Compound & Symmetry & Functional & Result \\
\hline
orthorhombic ordered Ba₀.₇₅Sr₀.₂₅Po & No. 65 & r²SCAN with spin–orbit coupling & spin-splitting energy ΔE (VB) 0.00 meV; spin-splitting parameter α of the valence band 0.00 eV Å; CB spin splitting 0.00 meV; k-linear conduction-band spin-splitting coefficient 0.00 eV Å \\
rhombohedral Co₂Pd₃ & No. 166 & DFT-r2SCAN & magnetization 0.83 T; spin polarization of the density of states at the Fermi level -66 % \\
C16H11NO & P-1 & r²SCAN+rVV10 shifted to the HSE06 gap & calculated absorption onset energy minus bandgap 0.07 eV; energy at which direct absorption first reaches 10 per micrometre 3.01 eV; α_dir(589 nm) 0.00 per μm; ideal PCE at 0.5 μm absorber thickness (direct transitions only) 5.3 % \\
tetragonal Hf₄MoPd₃ & No. 123 & DFT-r2SCAN & optical reflectivity R at 450 nm 36 %; optical reflectivity R at 550 nm 53 %; optical reflectivity R at 633 nm 58 %; optical reflectivity R at 650 nm 58 % \\
orthorhombic Tm₃Os & No. 62 & DFT-r2SCAN & DOS at EF with SOC 0.61 per eV per atom \\
monoclinic Pt₆Bi₂As & No. 12 & DFT-r2SCAN & formation enthalpy -0.11 eV per atom \\
Y2Pd4InSi3 & P-4m2 & DFT-r2SCAN & ρλ product along the least favorable axis 15.1 ×10⁻¹⁶ Ω m² \\
cubic Ce₃ThO₈ & No. 221 & DFT-r2SCAN & conduction-band effective mass 20.00 m₀ \\